Computed values

compound  case  functional  remark  result
freestanding HfO2 membrane with (001) faces and 6 cation layers, derived from the polar oIII polymorph (Pca2_1)  polar axis c, with 1 × (O replaced by N on the positive face and O replaced by F on the negative face) per 26 Å² cell  r2SCAN+rVV10  not checked against measurements; rough, as the bare film leaves this phase  energy change from the bare film (per pair of charges put on the faces, taking up HF and NH3 and giving off H2O, negative if favorable) 2.530 eV
a C vacancy near the interface of SiO2 on 4H-SiC(11-20)  5.3 Å into the 4H-SiC from interface 2, at a site bonded to 4 Si, Fermi level at the VBM of 4H-SiC, against graphite  HISS  one site in one model; not checked against measurements  E_f (q = +2) 1.41 eV; E_f (q = +1) 3.31 eV; E_f (q = 0) 5.27 eV; E_f (q = -1) 8.51 eV; E_f (q = -2) 11.70 eV
clean C54-TiSi2(001)  N atom (bonded to H and 2 C, and to Ti of the surface) of intact adsorbed pyrrole, coverage 0.64 per nm²  r2SCAN ΔSCF on r2SCAN+rVV10 geometries  not checked against measurements; the thin slab distorts; the surface is metastable, as it has a lower form  core-level N 1s binding-energy shift (relative to N bonded to H and 2 C in gaseous pyrrole, after adding the adsorbate-free surface's work function) -2.24 eV; initial-state part of the N 1s shift (relative to N bonded to H and 2 C in gaseous pyrrole, after adding the adsorbate-free surface's work function) 0.42 eV; final-state (screening) part of the N 1s shift (relative to N bonded to H and 2 C in gaseous pyrrole, after adding the adsorbate-free surface's work function) -2.66 eV
amorphous InGaZnO4 of low density (5.53 g/cm³)  O atom (bonded to 2 Ga and 1 Zn; 3.13 Å from the defect) at interstitial H (charge +1; as a hydroxyl; nearest metals Zn at 2.3 Å, Zn at 2.4 Å, In at 2.5 Å, Ga at 2.7 Å and Ga at 3.4 Å)  LAK on r2SCAN geometries  such values missed their lab check; a learned potential made the glass  ¹⁷O NMR quadrupolar coupling parameter C_Q 5.11 MHz
amorphous phase of In-Ga-Zn-O with 1:2:1 cation stoichiometry  In atom (with a share of the trapped electrons; neighbours O at 2.10, 2.16, 2.28 and 2.45 Å; nearest metal Ga at 2.55 Å; 4.36 Å from the defect) at an O vacancy holding one H (charge -1; as H on metal; the missing O was bonded to 1 In, 1 Ga and 1 Zn; nearest metals In at 2.0 Å, Zn at 2.1 Å, Ga at 2.6 Å, Ga at 3.2 Å and Zn at 3.5 Å)  HSE06 ΔSCF on r2SCAN geometries  not checked against measurements; a learned potential made the glass; metals trap two of the electrons, and in HSE06 such forms are almost never as stable as charge +1; includes a lasting rearrangement of the glass; without the cell's charged background, about 0.2 eV higher per unit of positive charge  ΔBE(In 3d) relative to the In mean in the defect-free film -0.44 eV
shorted capacitor of monoclinic (P21/c) HfO2 (001) between Ti-ended TiN(111) electrodes  8 cation planes thick, clamped to the polar phase's lattice, twofold axis a along the polar phase's long axis, rock-salt TiN strained to fit the film, abrupt single-domain model  r2SCAN+rVV10  not checked against measurements  ΔE vs. the same capacitor with a polar film 3 meV per formula unit; part of the energy relative to the polar capacitor that comes from the two interfaces and the field 0.42 J/m²
alpha-gallium nitride  Co_i center, in its lowest form at each charge  HSE06  not checked against measurements  ΔE^f (q = +2, EF = Ev, hydrostatic, ΔV/V0 = -1.5%) 212 meV; ΔE^f (q = +2, EF = Ev, hydrostatic, ΔV/V0 = +1.5%) -205 meV; formation energy at -2% (001) biaxial strain relative to the unstrained crystal, charge state +2, Fermi level at the valence band maximum 635 meV; formation energy at +2% (001) biaxial strain relative to the unstrained crystal, charge state +2, Fermi level at the valence band maximum -310 meV; formation energy relative to the unstrained crystal at -1% strain under [100] uniaxial stress, charge +2, Fermi energy at the valence band edge 177 meV; formation energy relative to the unstrained crystal at +1% strain under [100] uniaxial stress, charge +2, Fermi energy at the valence band edge -31 meV
o-ZrO2 (Pca2₁, polar)  (111) film at -2% biaxial strain  r2SCAN+rVV10  not checked against measurements  mean static k value at fixed strain 23.8; through-thickness static dielectric constant at fixed strain 25.0; mean high-frequency relative permittivity 5.07; static relative permittivity εr along the long axis a at constant strain 20.4; static dielectric constant along b at fixed strain 25.0; static dielectric constant parallel to the polarization axis c at constant strain 26.1
intrinsic SF on (111) in random-alloy ZB Al0.25In0.75As  without segregation  PBEsol on r2SCAN geometries  the same calculation in r2SCAN missed its lab check  SFE 26.4 mJ/m²
clean Ru(0001)  tricarbonyl(1,3-cyclohexadiene)ruthenium adsorbed on a full inhibitor layer of (dimethylamino)trimethylsilane (bound by SiMe3(NMe2) → SiC5H14N* + ½ H2; 1.9 per nm²), less one molecule per cell,, 1.57 nm² cell  optB88-vdW//r2SCAN+rVV10  not checked against measurements; the inhibitors move aside, over an unknown barrier  molecular adsorption energy, E(surface + molecule) − E(surface) − E(molecule) -3.37 eV
the gas-phase reaction SnCl3(NHMe) → SnCl3 + NHMe  -  PBE0-D3(BJ)  not checked against measurements  bond dissociation enthalpy (BDE) at 298 K 252.8 kJ/mol; entropy of reaction, ΔS_rxn (T = 298 K, P = 1 bar) 168 J/(mol K)
hydrogenated amorphous silicon carbonitride (SiCN:H) with 39% H (modelled as Si36N22C28H54)  reaction Si-H + HBr → Si-Br + H2 of one molecule with one Si-H bond, at one 1.5 Å bond picked for a low transition state, with the attacked Si bonded to 1 H, 1 N and 2 C, and the leaving H to 1 Si  r2SCAN on r2SCAN+rVV10 geometries  the same calculation in r2SCAN+rVV10 missed its lab check on reaction energies; the glass is a bond-switching model  E(reacted glass) + E(gas-phase by-product) − E(pristine glass) − E(gas-phase reactant) -0.85 eV